DFT results

DFT (r2SCAN) predicts that Zr6NiGa2 [P-62m] (at 4 GPa) has a volume change of -3.262 %.
DFT (PBEsol) gives KSmSe2 [R-3m] (at 1 GPa) a volume change of -2.768 %.